DFT results

PBEsol + Boltzmann transport with a constant relaxation time run on ZrP [Fm-3m], r2SCAN structure (remark: the same calculation in r2SCAN missed its lab check on Hall coefficients for a constant mean free path) finished: ordinary RH at 295 K (low-field limit, negative if electron-like) = -2.04 ×10⁻¹⁰ m³/C
PBEsol + Boltzmann transport with a constant mean free path run on L21 Au2InY, crystal structure from r2SCAN (remark: the same calculation in r2SCAN missed its lab check; the mean Hall coefficient's sign depends on the scattering that is assumed) finished: ordinary RH at 295 K (low-field limit, negative if electron-like) = 1.65 ×10⁻¹⁰ m³/C
r2SCAN with spin–orbit coupling + Boltzmann transport with a constant relaxation time run on hexagonal AgLuPb [P-62m], crystal structure from r2SCAN (remark: the same calculation in r2SCAN missed its lab check on Hall coefficients for a constant mean free path; so anisotropic that a polycrystal's value can lie far from the mean) finished: ordinary Hall effect (OHE) coefficient in a weak a-axis magnetic field at 295 K (negative for electrons) = -42.4 ×10⁻¹⁰ m³/C, low-field ordinary RH (295 K, H ∥ c) = 77.1 ×10⁻¹⁰ m³/C, ordinary Hall effect (OHE) coefficient averaged over orientations at 295 K (weak field, negative for electrons) = -2.61 ×10⁻¹⁰ m³/C
LAK + Boltzmann transport with a constant mean free path run on orthorhombic B2NbNi [Pnma], r²SCAN geometry, b < a < c setting (remark: the same calculation in r2SCAN missed its lab check; so anisotropic that a polycrystal's value can lie far from the mean) finished: ordinary Hall effect (OHE) coefficient in a weak a-axis magnetic field at 295 K (negative for electrons) = -11.9 ×10⁻¹⁰ m³/C, ordinary Hall effect (OHE) coefficient in a weak b-axis magnetic field at 295 K (negative for electrons) = 4.37 ×10⁻¹⁰ m³/C, low-field ordinary RH (295 K, H ∥ c) = 0.627 ×10⁻¹⁰ m³/C, ordinary Hall effect (OHE) coefficient averaged over orientations at 295 K (weak field, negative for electrons) = -2.29 ×10⁻¹⁰ m³/C
r2SCAN with spin–orbit coupling + Boltzmann transport with a constant relaxation time run on NiSbS [P213], r2SCAN structure (remark: the same calculation in r2SCAN missed its lab check on Hall coefficients for a constant mean free path; the mean Hall coefficient's sign depends on the scattering that is assumed; may not be converged) finished: ordinary RH at 295 K (low-field limit, negative if electron-like) = -9.57 ×10⁻¹⁰ m³/C
PBEsol + Boltzmann transport with a constant mean free path run on CaZn2 [P63/mmc], r2SCAN structure (remark: the same calculation in r2SCAN missed its lab check) finished: ordinary Hall effect (OHE) coefficient in a weak a-axis magnetic field at 295 K (negative for electrons) = 3.02 ×10⁻¹⁰ m³/C, low-field ordinary RH (295 K, H ∥ c) = 0.851 ×10⁻¹⁰ m³/C, ordinary Hall effect (OHE) coefficient averaged over orientations at 295 K (weak field, negative for electrons) = 2.30 ×10⁻¹⁰ m³/C
RPBE + Boltzmann transport with electron-phonon scattering run on full-Heusler HfNi2Sn (remark: the same calculation in r2SCAN missed its lab check on Hall coefficients for a constant mean free path) finished: ordinary RH at 295 K (low-field limit, negative if electron-like) = 3.29 ×10⁻¹⁰ m³/C, phonon-limited μH(295 K) = 8.2 cm²/(V s)
PBEsol + Boltzmann transport with a constant relaxation time run on tetragonal Au4Lu [I4/m], crystal structure from r2SCAN (remark: the same calculation in r2SCAN missed its lab check on Hall coefficients for a constant mean free path) finished: ordinary Hall effect (OHE) coefficient in a weak a-axis magnetic field at 295 K (negative for electrons) = 1.60 ×10⁻¹⁰ m³/C, low-field ordinary RH (295 K, H ∥ c) = -0.984 ×10⁻¹⁰ m³/C, ordinary Hall effect (OHE) coefficient averaged over orientations at 295 K (weak field, negative for electrons) = 0.742 ×10⁻¹⁰ m³/C
r2SCAN with spin–orbit coupling + Boltzmann transport with a constant mean free path run on orthorhombic Pt2ScSi [Cmcm], r2SCAN-optimized geometry with lattice parameters a < c < b (remark: the same calculation in r2SCAN missed its lab check; a component's sign depends on the scattering that is assumed; so anisotropic that a polycrystal's value can lie far from the mean) finished: ordinary Hall effect (OHE) coefficient in a weak a-axis magnetic field at 295 K (negative for electrons) = -4.26 ×10⁻¹⁰ m³/C, ordinary Hall effect (OHE) coefficient in a weak b-axis magnetic field at 295 K (negative for electrons) = 2.69 ×10⁻¹⁰ m³/C, low-field ordinary RH (295 K, H ∥ c) = 2.94 ×10⁻¹⁰ m³/C, ordinary Hall effect (OHE) coefficient averaged over orientations at 295 K (weak field, negative for electrons) = 0.458 ×10⁻¹⁰ m³/C
r2SCAN + Boltzmann transport with a constant relaxation time run on B2 CdY, crystal structure from r2SCAN (remark: this method missed its lab check on Hall coefficients for a constant mean free path) finished: ordinary RH at 295 K (low-field limit, negative if electron-like) = 1.73 ×10⁻¹⁰ m³/C
LAK + Boltzmann transport with a constant mean free path run on AlC3Ta4 MAX phase, crystal structure from r2SCAN (remark: the same calculation in r2SCAN missed its lab check) finished: ordinary Hall effect (OHE) coefficient in a weak a-axis magnetic field at 295 K (negative for electrons) = -7.48 ×10⁻¹⁰ m³/C, low-field ordinary RH (295 K, H ∥ c) = -0.858 ×10⁻¹⁰ m³/C, ordinary Hall effect (OHE) coefficient averaged over orientations at 295 K (weak field, negative for electrons) = -5.27 ×10⁻¹⁰ m³/C
HSE06 + Boltzmann transport with a constant mean free path run on anti-NiAs-type NNb, crystal structure from r2SCAN (remark: the same calculation in r2SCAN missed its lab check; a component's sign depends on the scattering that is assumed) finished: ordinary Hall effect (OHE) coefficient in a weak a-axis magnetic field at 295 K (negative for electrons) = 7.55 ×10⁻¹⁰ m³/C, low-field ordinary RH (295 K, H ∥ c) = 5.76 ×10⁻¹⁰ m³/C, ordinary Hall effect (OHE) coefficient averaged over orientations at 295 K (weak field, negative for electrons) = 6.96 ×10⁻¹⁰ m³/C